DFT results

Within TPSS, rhombohedral LaCaTeSe (No. 160) (remark: doubtful: it includes the strain energy of another functional's geometry) is found to have a heat of formation of -1.85 eV per atom. Within PET-MAD-S 1.6 (machine-learned potential), rhombohedral CsBrCl2 (No. 166) is found to have a heat of formation of -1.33 eV per atom. trigonal BiCdCsBr6 (No. 149) was studied in r2SCAN meta-GGA, where its heat of formation equals -1.32 eV per atom. Within r2SCAN+rVV10, Pb2ZnO2Cl2 (C2/m) is found to have a heat of formation of -1.50 eV per atom. Within GGA-PBEsol, cubic Zr4BN3 (No. 221) is found to have a heat of formation of -1.63 eV per atom. K3Lu3Se4S2 (C2/m) was studied in r2SCAN meta-GGA, where its heat of formation equals -2.01 eV per atom. Within PET-OMAD-S (machine-learned potential), hexagonal InMo2C (No. 187) is found to have a heat of formation of 0.02 eV per atom. LaAg4In (F-43m) was studied in MACE-MPA-0 (machine-learned potential), where its heat of formation equals -0.27 eV per atom. tetragonal Rh4V3Ta (No. 139) was studied in HSE06 hybrid DFT, where its heat of formation equals -0.49 eV per atom. Within r2SCAN meta-GGA, orthorhombic Ni2Rh3CoAl2 (No. 69) (remark: doubtful) is found to have a heat of formation of -0.49 eV per atom. Within DFT-LDA, HfSnSe2Te2 (P3m1) is found to have a heat of formation of -0.62 eV per atom. monoclinic Sn3ScC3N (No. 6) was studied in LAK (remark: doubtful: it includes the strain energy of another functional's geometry), where its heat of formation equals 0.23 eV per atom. rhombohedral Cu4SiP (No. 166) was studied in PET-OMat-S (machine-learned potential), where its heat of formation equals -0.01 eV per atom. orthorhombic HgPbS2 (No. 26) was studied in PET-OMat-S (machine-learned potential), where its heat of formation equals -0.26 eV per atom. RbIn4I5 (I4/m) was studied in DFT-LDA, where its heat of formation equals -0.84 eV per atom. Within HSE06 hybrid DFT, monoclinic WTa3CN3 (No. 6) (remark: doubtful: it includes the strain energy of another functional's geometry) is found to have a heat of formation of -0.97 eV per atom. La2WN4 (Fddd) was studied in r2SCAN meta-GGA, where its heat of formation equals -1.41 eV per atom. Within PET-OMat-S (machine-learned potential), trigonal ordered Hg0.25Cd0.75Se0.75Te0.25 (No. 156) is found to have a heat of formation of -0.48 eV per atom. Within DFT-LDA, CdGeP2 chalcopyrite is found to have a heat of formation of -0.10 eV per atom. Measurements on it find a formation enthalpy of -97.2 kJ/mol. Within DFT-LDA, cubic BiAuCa2 (No. 225) is found to have a heat of formation of -0.90 eV per atom. Within vdW-DF-cx, monoclinic PbSrBa2TeS3 (No. 6) is found to have a heat of formation of -1.88 eV per atom. Within RPA@PBEsol, cubic Ir2Si (No. 225) (remark: doubtful: it includes the strain energy of another functional's geometry) is found to have a heat of formation of -0.39 eV per atom. Within GGA-PBEsol, tetragonal Ga4InIrY (No. 123) is found to have a heat of formation of -0.56 eV per atom. Within r2SCAN meta-GGA, monoclinic Al2Sr3As4 (No. 15) is found to have a heat of formation of -1.18 eV per atom.